Within r2SCAN+rVV10, one Ar atom in amorphous TiSi2O6 (at one cell's bottleneck, in a ring of 2 Ti, 4 Si and 6 O atoms, centred 2.19 Å from the nearest atom of the undisturbed glass, closest contact Ar to O 2.67 Å) (remark: not checked against measurements; a learned potential made the glass; bonds of the glass change) is found to have a barrier to permeation (highest point of the easiest path through the glass, relative to the free gas) of 1.15 eV, a barrier to diffusion (highest point of the easiest path through the glass, relative to the lowest site) of 1.41 eV and a zero-point correction to the barrier to permeation of 0.03 eV.
A C atom (bonded to 3 H and C; one of 3 alike) of intact adsorbed tBuNH2 on bare Mo(110) (coverage 0.89 per nm²) was studied in RPBE ΔSCF on r2SCAN+rVV10 geometries (remark: its lab check passed, but had no case like this), where its core-level C 1s binding energy (from the Fermi level, calibrated to one measured line) equals 284.94 eV.
Within DD-r2SCAN, the Ta-H pair (Ta_{Hf}–H_{i}) in ordered Hf0.5Zr0.5O2 (#7) (net spin 1 μB at charge +1 and 0 μB at charge 0, in a metastable form at charge +1) (remark: one charge is never the lowest (negative U)) is found to have a mass-weighted displacement ΔQ between the charge states (+1/0) of 4.49 amu^½ Å and a largest displacement of an atom between the charge states (+1/0) of 0.91 Å.
Within HSEsol, the Ta-Y pair (Ta_{Zr}–Y_{Zr}) in m-zirconium(IV) oxide (in its lowest form at each charge) (remark: the supercell may bias an open shell's anisotropy; not checked against measurements) is found to have a slope of the formation energy with tensile biaxial strain in the (001) plane (charge -1, Fermi level at the valence band top) of -88 meV/% and a slope of the formation energy with tensile strain under uniaxial stress along [100] (charge -1, Fermi level at the valence band top) of -73 meV/%.
GaEt3 adsorbed on fluorinated anatase TiO2(101), with 5.2 terminal F and 5.2 bridging F per nm² (coverage 0.86 per nm², intact) was studied in r2SCAN+rVV10 (remark: not checked against measurements; partly dissociated, with a bond stretched by over 18%; the gap nearly closes, so it's sensitive to the cell and method), where its adsorption energy (negative if bound) equals -1.10 eV.
Within PBEsol, Cl substitution for N at the (10-12) TB in WC-type TaN (one solute atom per 0.69 nm²) (remark: not checked against measurements) is found to have a segregation energy from a substitutional site in bulk TaN (negative if bound) (most stable site) of -2.36 eV.
Within RPBE at r2SCAN's lattice, the Be-vacancy pair (Be_{Al}–v_{As}) in cubic aluminium arsenide (charge -1, Cs symmetry, local vibrational mode: the highest of 3) is found to have a harmonic wavenumber (64-site cell, one k-point) of 564 cm-1.
the reaction SiOCH(CH3)2* → CH3CH(CH3)O* + Si* on Si/Ti-terminated Ti5Si3(0001) was studied in RPBE//rev-vdW-DF2 (remark: not checked against measurements; the program warned about an electronic state), where its reaction energy (each species adsorbed separately) equals -0.91 eV.
Within r2SCAN+rVV10, the etch step *RuO3 + *Cl → RuO3Cl(g) (the Ru is an adatom, and takes Cl from the terrace) on Cl-covered Ru(10-10) (1.1 Cl atoms per nm² on the terrace) (0.92 nm² cell) (remark: not checked against measurements; r2SCAN+rVV10's magnetism here may be an artefact; the open-shell product is less sure; the saddle may be that of another motion) is found to have an overall barrier (largest rise from any state to a later one, desorption included) of 8.29 eV.
Within r2SCAN on HSE06 geometries, Fe on Ga's site next to S on O's site in β-Ga2O3 (C2/m) (charge 0, spin 5/2, on the O site with 3 Ga at a mean 1.91 Å and the Ga site with 6 O at a mean 2.00 Å, about C1 symmetry, nucleus: O with 2 Ga at 1.84 Å and 1 Fe at 1.94 Å, 1.94 Å from the atom with the most spin) is found to have a quadrupole coupling eQVzz/h of ¹⁷O of 5.44 MHz and a net spin on the atom (in its Voronoi cell) of 0.139 electrons.
Within ωB97X-D3(BJ), the transition state of the gas-phase abstraction Pt(CH3)3Cp + O → Pt(CH2)(CH3)2Cp + OH (triplet path) is found to have a C-H distance (breaking bond) of 1.24 Å, a C-H Mayer bond order (breaking bond) of 0.65, a O-H distance (forming bond) of 1.30 Å and a O-H Mayer bond order (forming bond) of 0.40.
A surface Cu atom (bonded to O, and to Cl of the adsorbate; 0.6 Å below the adsorbate-free surface's top heavy atom) beside reacted Si2Cl6 (split into Cl4Si2 (on Cu and O) and 2 × Cl (on Cu)) on bare, unpassivated (111) Cu2O (coverage 0.81 per nm²) was studied in PBEsol ΔSCF on r2SCAN+rVV10 geometries (remark: its lab check passed, but had no case like this; another termination may be more stable; the surface is metastable, as it has a lower form; its calibration, in a metal, may not carry over; other products may be lower; less sure for a transition metal in a compound), where its core-level Cu 2p3/2 binding energy (from the vacuum level of the adsorbate-free surface, calibrated to one measured line) equals 937.42 eV.
A Ru atom (in O2Ru; bonded to 2 O, and to Cl of the surface) of reacted RuO4 (split into ClO2Ru (with Cl from the slab, on Si) and 2 × O (on Si)) on Cl/Si(111) (1 ML, one Cl on each top Si) (coverage 0.87 per nm²) was studied in r2SCAN+rVV10 (remark: other products may be lower), where its shortest bond length Ru-O equals 1.61 Å, its longest bond length Ru-O equals 1.88 Å, its bond length Ru-Cl (to the surface) equals 2.21 Å and its height above the adsorbate-free surface's top heavy atom equals 1.5 Å.
Within optB86b-vdW on r2SCAN geometries, Li diffusion via vacancies in tetragonal Ru2Al3 (#139) (on Ru's site, paired with a vacancy of Ru) (remark: not checked against measurements; an upper bound; activation energies built on it missed their lab check) is found to have a migration barrier (within the (001) plane) of 3.14 eV, a upper bound on the migration barrier (in all three dimensions) of 5.71 eV and a top of the highest hop in which the guest moves (above the lowest guest-vacancy pair) of 1.67 eV.
Within harmonic transition-state theory on rev-vdW-DF2, the reaction cyclo[C(CH3)(NCH3)N(CH3)Si]* → SiN(C(CH3)(NCH3))(CH3)* on Ni(111) (remark: this method missed its lab check on barriers; a bond is so stretched that an adsorbate may be little more than its pieces; the saddle has no imaginary mode on a rigid slab) is found to have a log10 of the forward rate constant in s⁻¹ (200 °C) of 12.2, a log10 of the forward rate constant in s⁻¹ (300 °C) of 12.2 and a log10 of the forward rate constant in s⁻¹ (400 °C) of 12.2.
a 3-atom Bi cluster on the bare, p(2×2)-reconstructed Ge(100) surface with buckled dimers (lowest flat-lying form) was studied in r2SCAN+rVV10 (remark: may include a change of the surface itself), where its shortest Bi-Bi distance within the cluster equals 2.99 Å, its shortest distance to a surface Ge atom equals 2.74 Å, its net Bader charge on the cluster equals 0.23 e, its net Hirshfeld spin moment on the cluster equals 0.0 μB and its adhesion energy against the free cluster frozen in this shape (positive if bound) equals 4.08 eV.